Task: estimate the r2SCAN meta-GGA result for trigonal Hf3V8Mo (space group P3m1).
Answer: Drude plasma energy ħΩ_p 2.43 eV, rms Fermi velocity ⟨v_F²⟩^(1/2) 1.48 ×10⁵ m/s, figure of merit ρ_0λ 13.5 ×10⁻¹⁶ Ω m², minimum plasma energy ħω_p 2.25 eV, max. plasma freq. 2.51 eV and product of resistivity and electron mean free path along the most favourable axis 12.6 ×10⁻¹⁶ Ω m²

Q: What does r2SCAN meta-GGA give for monoclinic Ba3RhIn3 (space group C2/m)?
A: The Drude plasma energy ħΩ_p is 2.52 eV, the rms Fermi velocity ⟨v_F²⟩^(1/2) is 3.89 ×10⁵ m/s, the figure of merit ρ_0λ is 31.5 ×10⁻¹⁶ Ω m², the minimum plasma energy ħω_p is 1.44 eV, the max. plasma freq. is 3.74 eV and the product of resistivity and electron mean free path along the most favourable axis is 15.0 ×10⁻¹⁶ Ω m².

Task: estimate the r2SCAN meta-GGA result for CaCo4As2 (space group P42/mnm).
Answer: Drude plasma energy ħΩ_p 3.04 eV, rms Fermi velocity ⟨v_F²⟩^(1/2) 2.73 ×10⁵ m/s, figure of merit ρ_0λ 17.3 ×10⁻¹⁶ Ω m², minimum plasma energy ħω_p 2.51 eV, max. plasma freq. 3.89 eV and product of resistivity and electron mean free path along the most favourable axis 12.5 ×10⁻¹⁶ Ω m²

Q: What does r2SCAN meta-GGA give for triclinic Pd2RhSe4 (space group P-1)?
A: The Drude plasma energy ħΩ_p is 2.94 eV, the rms Fermi velocity ⟨v_F²⟩^(1/2) is 3.60 ×10⁵ m/s, the figure of merit ρ_0λ is 22.3 ×10⁻¹⁶ Ω m², the minimum plasma energy ħω_p is 2.67 eV, the max. plasma freq. is 3.23 eV and the product of resistivity and electron mean free path along the most favourable axis is 19.8 ×10⁻¹⁶ Ω m².